## hexagonal Be₃AlN₃ in P6₃/mmc, No. 194
r²SCAN results
modulus of elasticity in shear: 201 GPa
modulus of elasticity in tension: 471 GPa

## cubic WTc₂Si in Fm3̄m, No. 225
r²SCAN results
modulus of elasticity in shear: 125 GPa
modulus of elasticity in tension: 329 GPa

## tetragonal Co₂Be₃Si in P4mm, No. 99
r²SCAN results
modulus of elasticity in shear: 122 GPa
modulus of elasticity in tension: 301 GPa

## tetragonal ZrAl₂Si in I4/mmm, No. 139
r²SCAN results
modulus of elasticity in shear: 78 GPa
modulus of elasticity in tension: 192 GPa

## tetragonal Ca₃Y₂Hf₇In₂Te₅ in I4/mmm, No. 139
PBEsol results
modulus of elasticity in shear: 36 GPa
modulus of elasticity in tension: 93 GPa

## CrMn in Pm-3m
r²SCAN results
modulus of elasticity in shear: 61 GPa
modulus of elasticity in tension: 147 GPa

## rhombohedral MoTeO₆ in R3̄, No. 148
r2SCAN+U results
modulus of elasticity in shear: 105 GPa
modulus of elasticity in tension: 218 GPa

## double perovskite Sr2AlTaO6 in Fm-3m
r²SCAN results
modulus of elasticity in shear: 119 GPa
modulus of elasticity in tension: 295 GPa

## monoclinic GdO₂ in C2/m, No. 12
r2SCAN+rVV10 results
modulus of elasticity in shear: 61 GPa
modulus of elasticity in tension: 162 GPa

## cubic FeCo₃ in Fm3̄m, No. 225
r²SCAN results
modulus of elasticity in shear: 104 GPa
modulus of elasticity in tension: 267 GPa

## tetragonal Ho₂InGe₂ in P4/mbm, No. 127
r²SCAN results
modulus of elasticity in shear: 34 GPa
modulus of elasticity in tension: 88 GPa

## cubic GaTaF₆ in Ia3̄, No. 206
r²SCAN results
modulus of elasticity in shear: 8 GPa
modulus of elasticity in tension: 21 GPa